Simulation summary

When Hf6CCl12 [No. 148] is calculated with hybrid DFT (HSE06), the theoretical VBM–CBM gap is 1.12 eV.
In the lab, BaO (rocksalt, Fm-3m) shows a band gap of 4.0 eV. When NiAs-type BaO [No. 194] is calculated with DFT (r2SCAN), the theoretical VBM–CBM gap is 2.73 eV.
When BaPb(OH)4 [No. 3] is calculated with hybrid DFT (HSE06), the theoretical VBM–CBM gap is 4.23 eV.
When Ir5Ga [No. 193] is calculated with DFT (r2SCAN), the theoretical VBM–CBM gap is 0.00 eV.
When PaON [No. 129] is calculated with DD-r2SCANH with spin-orbit coupling, the theoretical VBM–CBM gap is 2.84 eV.
We ran hybrid DFT (HSE06) on K4Ca(CN2)3 [No. 166] and found that its theoretical VBM–CBM gap is 4.39 eV.
We ran hybrid DFT (HSE06) on Ra2Ca2Bi2O [No. 194] and found that its theoretical VBM–CBM gap is 1.54 eV.
When RbPbBr3 [No. 62] is calculated with DD-r2SCANH with spin-orbit coupling, the theoretical VBM–CBM gap is 2.72 eV.
We ran DD-r2SCANH with spin-orbit coupling on rhombohedral LaOF [No. 166] and found that its theoretical VBM–CBM gap is 7.20 eV.
In experiments on B6As (R-3m), the band gap is 3.47 eV. When B6As [R-3m] is calculated with HSE06+D3, the theoretical VBM–CBM gap is 3.47 eV.
When TlPb2BrCl6 [P21/m] is calculated with hybrid DFT (HSE06), the theoretical VBM–CBM gap is 2.51 eV.
We ran DFT (r2SCAN) on WSiB [Cmcm] and found that its theoretical VBM–CBM gap is 0.00 eV.
When ZrMoRu2As2 [No. 31] is calculated with DFT (PBEsol), the theoretical VBM–CBM gap is 0.00 eV.
We ran HSE06+D3 on KNaO [No. 129] and found that its theoretical VBM–CBM gap is 4.30 eV.
When PbLu3V4O16 [No. 121] is calculated with hybrid DFT (HSE06), the theoretical VBM–CBM gap is 2.14 eV.
When MoCoNi2 [No. 139] is calculated with DFT (r2SCAN), the theoretical VBM–CBM gap is 0.00 eV.
We ran hybrid DFT (HSE06) on NaIrSe2 [No. 166] and found that its theoretical VBM–CBM gap is 1.75 eV.
We ran hybrid DFT (HSE06) on LaNbO2F4 [No. 176] and found that its theoretical VBM–CBM gap is 4.39 eV.
As measured, Li3GaN2 (Ia-3) has an optical gap of 4.15 eV (optical absorbance). We ran hybrid DFT (HSE06) on Li3GaN2 [Ia-3] and found that its theoretical VBM–CBM gap is 3.76 eV.
When RaNi2Si2 [Cmcm] is calculated with r2SCAN+rVV10, the theoretical VBM–CBM gap is 0.00 eV.
We ran hybrid DFT (HSE06) on NaLaSe2 [No. 166] and found that its theoretical VBM–CBM gap is 2.81 eV.
When BaAl2Te4 [No. 125] is calculated with hybrid DFT (HSE06), the theoretical VBM–CBM gap is 2.26 eV.
When low-pressure Mg3BN3 is calculated with hybrid DFT (HSE06), the theoretical VBM–CBM gap is 2.54 eV.
When AlSbO4 [No. 65] is calculated with hybrid DFT (HSE06), the theoretical VBM–CBM gap is 3.47 eV.
When Cs2CaCl4 [No. 139] is calculated with r2SCAN+rVV10, the theoretical VBM–CBM gap is 5.75 eV.
We ran DFT (r2SCAN) on CaAgAs [No. 129] and found that its theoretical VBM–CBM gap is 0.16 eV.
When V2Si2O9 [No. 8] is calculated with DD-r2SCANH, the theoretical VBM–CBM gap is 7.53 eV.
When PbHg2Cl8 [C2/m] is calculated with HSE06+D3, the theoretical VBM–CBM gap is 2.31 eV.
When Ti3NiCu2 [No. 123] is calculated with DFT (r2SCAN), the theoretical VBM–CBM gap is 0.00 eV.
In the lab, Rh2O3 (R-3c) shows an optical gap of 1.22 eV (corundum, 298 K, indirect, reflectance). We ran evGW0 on Rh2O3 [No. 167] and found that its theoretical VBM–CBM gap is 1.76 eV.
We ran hybrid DFT (HSE06) on NbO2I [No. 11] and found that its theoretical VBM–CBM gap is 1.72 eV.
When ReAlSi [No. 63] is calculated with DFT (LDA), the theoretical VBM–CBM gap is 0.26 eV.